DFT results

With r2SCAN+rVV10, we obtain for FeAsS4 (C2/m) (remark: not the ground state) a lowest optical phonon at the zone centre (negative if imaginary) of 152.8 cm⁻¹.